Simulation summary

crystal  symmetry  case  method  remark  substitution energy [eV]
Sr3TaGa2O9  P-3m1  Ge substituting for Ga, 1 in 4  SCAN+rVV10  doubtful: it includes the strain energy of another functional's geometry  -1.53